Calculated properties

Within r2SCAN+rVV10, tantalum ditelluride [R3m] is found to have a calculated least direct gap of 0.09 eV.

The (131) surface of Re3CoB3 [Cmcm] (no spin) was studied in DFT (r2SCAN), where its surface energy equals 2.3 J/m2.

Within DFT (r2SCAN), Fe5Ge4 [I4/m] is found to have a volume of 14 Å³/atom.

The (10-12) surface of SrLaCu4 [P6/mmm] was studied in DFT (r2SCAN), where its surface energy equals 0.8 J/m2.

Within B3LYP, Pt7IrO15F [P32] is found to have an energy of formation of -0.5 eV/atom.

Within r2SCAN+U+rVV10, Fe2Cr3O12 [Pbcn] is found to have a density of 3.16 g/cm³.

Ba5Ge2N6 [C2/m] was studied in r2SCAN+rVV10, where its volume equals 20 Å³/atom.

Within DFT (r2SCAN), the (20-21) surface of Pd5Pb [P6/mmm] (remark: perhaps lowered by a distortion) is found to have a surface energy of 0.9 J/m2.

Within DFT (r2SCAN), V3Be2Si [Cmcm] is found to have an energy of formation of -0.3 eV/atom.

Mg4As2Te [Fd-3m] was studied in r2SCAN+rVV10, where its bulk modulus equals 49 GPa.

Cu2MoO4 [C2/c] was studied in r2SCAN+U, where its net moment equals 0.0 μB/atom.

TlZn2RhSe4 [P-3m1] was studied in hybrid DFT (HSE06), where its net moment equals 0.0 μB/atom.